{"formula": "BaPd5Sb4", "sg": "I-4", "case": "(310) surface", "xc": "PBEsol", "surface energy σ [J m-2]": 0.56}
{"formula": "Mn4Co", "sg": "I4/mmm", "xc": "r²SCAN", "largest atom-resolved magnetic moment [Bohr magnetons]": 3.75, "saturation magnetic polarisation Js [T]": 0.00, "unsigned degree of spin polarisation at EF [%]": 0.00}
{"formula": "Sc5Co2", "sg": "C2/c", "xc": "r²SCAN", "atomic volume [A^3/atom]": 19.6}
{"formula": "Ag3Sn2Si3P6", "sg": "I-43m", "case": "temperature: 900, bands: hse06, carriers: holes, doping: 19", "xc": "AMSET without the carriers' screening of phonons (r2SCAN's bands fitted to HSE06's, with spin-orbit coupling)", "fraction of hole scattering due to polar phonons in the pure crystal at 900 K [%]": 68, "inverse hole lifetime due to polar phonons in the impurity-free crystal at 900 K [per ps]": 40.7, "σ (p = 10¹⁹ cm⁻³, 900 K, AMSET) [S/cm]": 211, "AMSET-predicted Seebeck coefficient α at nh = 10¹⁹ cm⁻³ and T = 900 K [μV/K]": 102}
{"formula": "KZnAl2P3", "sg": "Ama2", "xc": "r²SCAN", "shear modulus [GPa]": 23, "Young's modulus [GPa]": 61}
{"formula": "Be4SiAs2Se3", "sg": "I-4m2", "xc": "r²SCAN", "atomic volume [A^3/atom]": 17.9}
{"formula": "ZrWRe2N6", "sg": "R3", "xc": "HSE06", "computed band gap [eV]": 0.00}
{"formula": "lithium-intercalated graphite (LiC6)", "experimental value": "plasma energy 5.5 eV (in the basal plane, optical reflectance)", "xc": "r2SCAN, from the Fermi surface", "average unscreened plasma frequency [eV]": 5.89}